Computed values

* La2RhIn8 [P4/mmm, #123]: DFT-r2SCAN density of states within about 0.4 eV of the Fermi level 0.395 states/eV per atom